Computed values

ZrRuRhGa (110) surface (space group No. 216), 8.8 Å thick layer | HSE06 | E_vac − EF: 4.1 eV
MgV5Ru6 (001) surface (space group No. 71), 6.3 Å thick layer | r²SCAN+rVV10 | E_vac − EF: 5.0 eV
YPd2Au8 (100) surface (space group No. 12), 21.6 Å thick layer | PBEsol | E_vac − EF: 4.9 eV
Y4Ru3Ni, (100)-oriented film, approx. thickness: 7 Å, orientation: {110} (parent cubic basis) | PBEsol | E_vac − EF: 3.8 eV
In5Te2Se2S (space group R3m), (11-20) surface, 6.2 Å film | r2SCAN | E_vac − EF: 4.7 eV
CaCoSb2, (101)-oriented film, around 8 Å in thickness, indices relative to the ordered structure's axes, outermost Sb exchanged for Sn | PBEsol | E_vac − EF: 3.9 eV
Ba2Ir3O8 (110) surface (space group No. 12), 16.7 Å thick layer | SG4 | E_vac − EF: 3.3 eV
TaNiGa (11-20) surface (space group No. 187), 8.2 Å thick layer | r2SCAN | E_vac − EF: 4.7 eV
Pd2NiAu (space group R-3m), (10-10) surface, 6.4 Å film | HISS (remark: doubtful) | E_vac − EF: 4.7 eV
Hf5Zn (110) surface (space group No. 123), 4.4 Å thick layer | HSE06 | E_vac − EF: 4.1 eV
SrYZn2Ga2 (11-20) surface (space group No. 164), 8.9 Å thick layer | PBEsol | E_vac − EF: 3.6 eV
ZrSeTe, nanosheet | LDA | E_vac − EF: 5.2 eV
ordered In0.6Al0.4P (110) surface (space group No. 12), 14.1 Å thick layer | HSE06 | E_vac − EF: 5.0 eV
Co2Cu2Al (space group I4/mmm), (001) surface, 14.2 Å film | LDA | E_vac − EF: 4.9 eV
LaPdCuSn2 (010) surface (space group No. 11), 8.9 Å thick layer | r²SCAN+SOC | E_vac − EF: 4.1 eV
Hf2Nb2CN2 (100) surface (space group No. 44), 11.0 Å thick layer | HSE03 | E_vac − EF: 3.0 eV